DFT results

Formula & System & Theory & Remark & Log10 of the rate constant in s⁻¹ (200 °C) & Log10 of the rate constant in s⁻¹ (300 °C) & Log10 of the rate constant in s⁻¹ (400 °C) \\
\hline
outward O diffusion at the Al-terminated (110) facet of γ-TiAl & indices of the four-atom cell, the most weakly bound atom of an adsorbed layer of 10.2 O atoms/nm² (7 per cell), with the others left on the surface, from its most stable site up to 2.15 Å deep to that on the surface & BEEF-vdW + harmonic transition-state theory on rescaled rev-vdW-DF2 geometries and vibrations & not checked against measurements; metastable, as a structure with another adatom moved lies lower; a lower minimum on the inner side makes the barrier from there higher; the saddle leads to a state with another adatom moved & 6.9 & 8.0 & 8.8 \\
inward H diffusion at W(100) & H coverage 1.2 atoms/nm², from the most stable surface site to the most stable subsurface site up to 2.15 Å deep, tunneling neglected & RPBE + harmonic transition-state theory on rescaled rev-vdW-DF2 geometries and vibrations & the same calculation in rev-vdW-DF2 missed its lab check & -5.6 & -2.3 & 0.0 \\